Task: estimate the DFT (r2SCAN) result for Eu2 F3 H1 (space group P4/nmm).
Answer: theoretical bandgap energy 0.0 eV

Task: estimate the r2SCAN+rVV10 result for Eu1 Li1 P1 Se4 (space group Ama2).
Answer: mass per unit volume 4.77 g/cm^3, energy relative to the most stable decomposition products 70 meV per atom and E_coh per atom 3.67 eV/atom

When LiI (cubic, Fm-3m) is measured, the formation enthalpy is -271 kJ/mol.
Q: What does DFT (PBE) give for LiI (space group P63mc)?
A: The E_f is -1.2 eV/atom.

Task: estimate the hybrid DFT (HSE06) result for Ba3 Er4 O9 (space group R32) (remark: 4f moments left out).
Answer: net magnetization 0.0 Bohr magnetons per atom

Task: estimate the DFT (r2SCAN) result for Mg1 N2 Zr1 (space group I41/amd).
Answer: mass per unit volume 5.21 g/cm^3 and E_coh per atom 5.85 eV/atom

Q: What does r2SCAN+U give for Cr1 K1 O4 Rb2 (space group C2/m)?
A: The mass per unit volume is 3.58 g/cm^3 and the energy relative to the most stable decomposition products is 1 meV per atom.

Q: What does DFT (r2SCAN) give for In1 O6 Sr1 Ta2 (space group Fm-3m)?
A: The mass per unit volume is 8.36 g/cm^3, the energy relative to the most stable decomposition products is 215 meV per atom, the E_coh per atom is 6.47 eV/atom and the total density of states (TDOS) at E_F is 0.18 per eV per atom.

Q: What does r2SCAN+rVV10 give for BiGeTaO6 (space group Pc)?
A: The theoretical min. direct gap is 3.38 eV.

Task: estimate the DFT (PBE) result for Ni3 Sc1 Zn2 (space group P6/mmm).
Answer: E_f -0.3 eV/atom

Task: estimate the PBE+U result for chromium sesquioxide (space group R-3).
Answer: net magnetization 1.2 Bohr magnetons per atom

Task: estimate the r2SCANh result for Li7N2Cl (space group P-3m1).
Answer: cell volume per atom 11 Å^3/atom

Task: estimate the DFT (PBE) result for LaCo3NiB4 (space group P2).
Answer: net magnetization 0.0 Bohr magnetons per atom

Task: estimate the hybrid DFT (HSE06) result for Cl2 Pd3 Se4 (space group C2/m).
Answer: theoretical min. direct gap 1.46 eV

Task: estimate the r2SCANh result for tetragonal zirconium(IV) oxide.
Answer: net magnetization 0.0 Bohr magnetons per atom

Task: estimate the hybrid DFT (HSE06) result for Al3 B1 O6 (space group P21).
Answer: theoretical min. direct gap 7.77 eV

Q: What does DFT (PBE) give for As2 Ba1 Cu2 (space group I4/mmm)?
A: The mass per unit volume is 6.57 g/cm^3, the energy relative to the most stable decomposition products is 2 meV per atom, the E_coh per atom is 3.50 eV/atom and the total density of states (TDOS) at E_F is 0.48 per eV per atom.

Q: What does PBEsol+DMFT at 600 K with no U on the anions and a fixed double counting give for NiNbN2 (space group C2/m) (double counting: fixed, kelvin: 600)?
A: The share of the density of states projected onto magnetic ions at the poorer gap edge in dynamical mean-field theory (0 if there is no gap or a wide band sets it) is 0.0 %.

Task: estimate the DFT (PBE) result for TaVRu2 (space group P4/mmm).
Answer: max. atomic moment 1.05 μB, saturation magnetisation μ_0M_s 0.28 T, absolute spin polarisation at the Fermi level 69 % and energy of the lowest non-ferromagnetic order relative to the ferromagnetic state 3 meV per magnetic atom

Task: estimate the r2SCAN+U result for Zn2Mo3O8 (space group R-3m).
Answer: E_f -1.8 eV/atom

Task: estimate the r2SCAN+D4 result for POBr3 (space group Pnma).
Answer: lattice energy 59.5 kJ/mol and lattice energy E_latt excluding the dispersion term 28.2 kJ/mol

Q: What does hybrid DFT (HSE06) give for RbCuH2 (space group Fd-3m)?
A: The theoretical min. direct gap is 3.75 eV.

As measured, K2S2O7 (C2/c) has a density of 2.512 g/cm³ (298 K).
Q: What does DFT (PBE) give for potassium pyrosulphate (space group C2)?
A: The mass per unit volume is 2.16 g/cm^3, the energy relative to the most stable decomposition products is 11 meV per atom and the E_coh per atom is 4.35 eV/atom.

Task: estimate the r2SCAN+rVV10 result for BePdF6 (space group P-1).
Answer: E_f -2.2 eV/atom

Q: What does DFT (PBE) give for Li3Rh4SiB2 (space group P4/mbm)?
A: The E_f is -0.5 eV/atom.